First-principles data

## intermetallic TaCo in R-3m
PBEsol results
density of states within about 0.2 eV of the Fermi level: 1.419 states/eV per atom
mean Fermi velocity: 3.158 10⁵ m/s
spin polarisation near the Fermi level: -16.39 %
largest spin moment on one atom: 0.752 μB
energy relative to the Pnma structure: 466.4 meV/atom

## TeAs2 in P-3m1, +1.5% uniaxial strain along [1-100]
SCAN+rVV10 results
energy relative to the unstrained cell: 1.312 meV/atom
uniaxial stress, positive in tension: 1.176 GPa